1. non-polar orthorhombic (Pbcn) Hf0.5Zr0.5O2 with C on 6.25% of the cation sites, stress-free, one quasi-random Hf15Zr15C2O64 cell: r²SCAN (remark: not checked against measurements) energy above the polar orthorhombic phase (Pca2_1) 101.7 meV per formula unit
2. Al,Ta co-doped antipolar orthorhombic Pbca HfO₂ with 3.12% Al and 3.12% Ta on the cation sites, fully relaxed Hf₃₀AlTaO₆₄ supercell, one special quasi-random structure: r2SCAN+rVV10 (remark: not checked against measurements) energy above the polar orthorhombic phase (Pca2_1) -14.6 meV per formula unit
3. monoclinic (P21/c) HfO₂ with Gd on 3.12% and Sc on 3.12% of cation sites and compensating vacancies on 1.56% of O sites, fully relaxed Hf₃₀GdScO₆₃ supercell, one special quasi-random structure: LDA (remark: not checked against measurements) energy above the polar orthorhombic phase (Pca2_1) -43.3 meV per formula unit
4. ZrO₂ (T phase, P42/nmc symmetry), at zero stress: RPA@r2SCAN on r2SCAN+rVV10 geometries (remark: the same calculation in r2SCAN+rVV10 missed its lab check) energy above the polar orthorhombic phase (Pca2_1) 24.3 meV per formula unit
5. In-doped, O-deficient tetragonal HfO₂ (P42/nmc) with In on 18.8% of cation sites and compensating vacancies on 4.69% of O sites, fully relaxed Hf₂₆In₆O₆₁ supercell, one special quasi-random structure: PBEsol (remark: the same calculation in r2SCAN+rVV10 missed its lab check; the tetragonal cell is distorted, and is tetragonal only on average) energy above the polar orthorhombic phase (Pca2_1) -21.1 meV per formula unit
6. tetragonal Hf₀.₅Zr₀.₅O₂ in P42/nmc with V at 12.5% of the cation sites and cation vacancies at 3.12% of the cation sites for charge neutrality, fully relaxed Zr₁₄Hf₁₃V₄O₆₄ supercell, one special quasi-random structure: PBEsol (remark: the same calculation in r2SCAN+rVV10 missed its lab check; the tetragonal cell is distorted, and is tetragonal only on average) energy above the polar orthorhombic phase (Pca2_1) -24.9 meV per formula unit
7. Mn-doped m-ZrO₂ (P21/c), 9.38 cat% Mn, with 4.69% compensating O vacancies, fully relaxed Zr₂₉Mn₃O₆₁ supercell, one special quasi-random structure: r²SCAN (remark: not checked against measurements; a more distorted form of the stress-free polar phase is lower) energy above the polar orthorhombic phase (Pca2_1) -38.9 meV per formula unit
8. HfO₂ (T phase, P42/nmc symmetry), at zero stress: RPA@r2SCAN on r2SCAN+rVV10 geometries (remark: the same calculation in r2SCAN+rVV10 missed its lab check) energy above the polar orthorhombic phase (Pca2_1) 74.4 meV per formula unit
9. ZrO₂ in the orthorhombic Pbcn structure with 12.5% Sc and 12.5% Nb substitution on the cation sublattice, fully relaxed Zr₂₄Sc₄Nb₄O₆₄ supercell, one special quasi-random structure: r²SCAN (remark: not checked against measurements) energy above the polar orthorhombic phase (Pca2_1) 34.5 meV per formula unit
10. cerium-doped HfO₂, antipolar orthorhombic phase (Pbca), dopant concentration 3.12% of cation sites, fully relaxed Hf₃₁CeO₆₄ supercell, one special quasi-random structure: r²SCAN (remark: not checked against measurements) energy above the polar orthorhombic phase (Pca2_1) -14.3 meV per formula unit
11. Ca-doped m-ZrO₂ (P21/c), 3.12 cat% Ca, with 1.56% compensating O vacancies, fully relaxed Zr₃₁CaO₆₃ supercell, one special quasi-random structure: LDA (remark: not checked against measurements) energy above the polar orthorhombic phase (Pca2_1) -33.6 meV per formula unit
12. Nd-doped m-Hf₀.₅Zr₀.₅O₂ (P21/c), 18.8 cat% Nd, with 4.69% compensating O vacancies, fully relaxed Hf₁₃Zr₁₃Nd₆O₆₁ supercell, one special quasi-random structure: r2SCAN+rVV10 (remark: not checked against measurements; the polar phase is strongly distorted; a more distorted form of the stress-free monoclinic phase is lower) energy above the polar orthorhombic phase (Pca2_1) 45.9 meV per formula unit
13. Bi-doped m-HfO₂ (P21/c), 12.5 cat% Bi, with 3.12% compensating O vacancies, fully relaxed Hf₂₈Bi₄O₆₂ supercell, one special quasi-random structure: r²SCAN (remark: not checked against measurements) energy above the polar orthorhombic phase (Pca2_1) -28.1 meV per formula unit
14. monoclinic (P21/c) HfO2 with La on 12.5% of the cation sites, Ti on 6.25% of the cation sites and compensating vacancies on 3.12% of the O sites, stress-free, one quasi-random Hf26La4Ti2O62 cell: HSE06 on r2SCAN+rVV10 geometries (remark: not checked against measurements; the polar phase is strongly distorted) energy above the polar orthorhombic phase (Pca2_1) -21.7 meV per formula unit
15. In,Nb co-doped antipolar orthorhombic Pbca ZrO₂ with 12.5% In and 12.5% Nb on the cation sites, fully relaxed Zr₂₄In₄Nb₄O₆₄ supercell, one special quasi-random structure: PBEsol (remark: not checked against measurements) energy above the polar orthorhombic phase (Pca2_1) -8.9 meV per formula unit
16. Si-doped m-ZrO₂ (P21/c), 3.12 cat% Si, fully relaxed Zr₃₁SiO₆₄ supercell, one special quasi-random structure: PBEsol (remark: not checked against measurements) energy above the polar orthorhombic phase (Pca2_1) -49.8 meV per formula unit
17. Si-doped tetragonal Hf₀.₅Zr₀.₅O₂ (P42/nmc) with 3.12% of the cation sites substituted, fully relaxed Zr₁₆Hf₁₅SiO₆₄ supercell, one special quasi-random structure: LDA (remark: the same calculation in r2SCAN+rVV10 missed its lab check) energy above the polar orthorhombic phase (Pca2_1) -4.3 meV per formula unit
18. P21/c HfO₂ with 12.5% of the cations replaced by Lu and 12.5% by Ta, fully relaxed Hf₂₄Lu₄Ta₄O₆₄ supercell, one special quasi-random structure: r2SCAN+rVV10 (remark: not checked against measurements) energy above the polar orthorhombic phase (Pca2_1) -31.8 meV per formula unit
19. ZrO₂ in the tetragonal P42/nmc phase with 6.25% indium and 6.25% tantalum substitution on the cation sublattice, fully relaxed Zr₂₈In₂Ta₂O₆₄ supercell, one special quasi-random structure: r2SCAN+rVV10 (remark: this method missed its lab check) energy above the polar orthorhombic phase (Pca2_1) 32.4 meV per formula unit
20. tetragonal (P42/nmc) ZrO2 with Y on 12.5% of the cation sites and compensating vacancies on 3.12% of the O sites, with the dopants filling adjacent cation planes in turn, normal to the polar phase's b axis, stress-free, Zr28Y4O62 cell: r²SCAN (remark: the same calculation in r2SCAN+rVV10 missed its lab check; the polar phase is strongly distorted) energy above the polar orthorhombic phase (Pca2_1) -14.1 meV per formula unit
21. monoclinic (P21/c) HfO2 with Al on 12.5% of the cation sites and compensating vacancies on 3.12% of the O sites, with the dopants filling adjacent cation planes in turn, normal to the polar phase's c axis, stress-free, Hf28Al4O62 cell: r²SCAN (remark: not checked against measurements) energy above the polar orthorhombic phase (Pca2_1) -41.0 meV per formula unit
22. ZrO₂ in the tetragonal P42/nmc phase with 3.12% gadolinium and 3.12% niobium substitution on the cation sublattice, fully relaxed Zr₃₀GdNbO₆₄ supercell, one special quasi-random structure: r²SCAN (remark: the same calculation in r2SCAN+rVV10 missed its lab check) energy above the polar orthorhombic phase (Pca2_1) 22.7 meV per formula unit
23. Mn-doped m-HfO₂ (P21/c), 9.38 cat% Mn, with 4.69% compensating O vacancies, fully relaxed Hf₂₉Mn₃O₆₁ supercell, one special quasi-random structure: HSE06 on r2SCAN+rVV10 geometries (remark: not checked against measurements; the polar phase is strongly distorted) energy above the polar orthorhombic phase (Pca2_1) -51.0 meV per formula unit
24. antipolar ZrO₂ (orthorhombic, Pbca, No. 61) with cation-site occupancies of 6.25% Gd and 3.12% Ce and a compensating O-site vacancy fraction of 1.56%, fully relaxed Zr₂₉Gd₂CeO₆₃ supercell, one special quasi-random structure: LDA (remark: not checked against measurements) energy above the polar orthorhombic phase (Pca2_1) -3.9 meV per formula unit
25. Ge-doped monoclinic ZrO₂ (P21/c) with 6.25% of cation sites doped and uncompensated O vacancies on 1.56% of O sites, fully relaxed Zr₃₀Ge₂O₆₃ supercell, one special quasi-random structure: HSE06 on r2SCAN+rVV10 geometries (remark: not checked against measurements) energy above the polar orthorhombic phase (Pca2_1) -56.6 meV per formula unit
26. monoclinic (P21/c) HfO2 with La on 3.12% of the cation sites, Sc on 3.12% of the cation sites and compensating vacancies on 1.56% of the O sites, stress-free, one quasi-random Hf30LaScO63 cell: HSE06 on r2SCAN+rVV10 geometries (remark: not checked against measurements) energy above the polar orthorhombic phase (Pca2_1) -55.1 meV per formula unit
27. monoclinic (P21/c) HfO2 with Sn on 6.25% of the cation sites, stress-free, one quasi-random Hf30Sn2O64 cell: PBEsol (remark: not checked against measurements) energy above the polar orthorhombic phase (Pca2_1) -55.5 meV per formula unit
28. tetragonal (P42/nmc) Hf0.5Zr0.5O2 with Ge on 6.25% of the cation sites and uncompensated vacancies on 1.56% of the O sites, stress-free, one quasi-random Hf15Zr15Ge2O63 cell: LDA (remark: the same calculation in r2SCAN+rVV10 missed its lab check; the tetragonal cell is distorted, and is tetragonal only on average) energy above the polar orthorhombic phase (Pca2_1) -4.7 meV per formula unit
29. antipolar orthorhombic (Pbca) Hf0.5Zr0.5O2 with Sb on 12.5% of the cation sites and compensating vacancies on 3.12% of the O sites, stress-free, one quasi-random Hf14Zr14Sb4O62 cell: r²SCAN (remark: not checked against measurements) energy above the polar orthorhombic phase (Pca2_1) 21.1 meV per formula unit
30. Co-doped antipolar orthorhombic Pbca HfO₂ with 3.12% Co on the cation sites and 1.56% charge-compensating O vacancies on the O sites, fully relaxed Hf₃₁CoO₆₃ supercell, one special quasi-random structure: r²SCAN (remark: not checked against measurements) energy above the polar orthorhombic phase (Pca2_1) -12.9 meV per formula unit
31. Gd,F-codoped t-ZrO₂ (P42/nmc) with 3.12% Gd on the cation sublattice and 1.56% F on the anion sublattice, fully relaxed Zr₃₁GdO₆₃F supercell, one special quasi-random structure: r2SCAN+rVV10 (remark: this method missed its lab check) energy above the polar orthorhombic phase (Pca2_1) 27.6 meV per formula unit
32. tetragonal (P42/nmc) ZrO₂ co-doped with La on 6.25% and Si on 3.12% of the cation sites, with compensating vacancies on 1.56% of the O sites, fully relaxed Zr₂₉La₂SiO₆₃ supercell, one special quasi-random structure: LDA (remark: the same calculation in r2SCAN+rVV10 missed its lab check) energy above the polar orthorhombic phase (Pca2_1) -56.1 meV per formula unit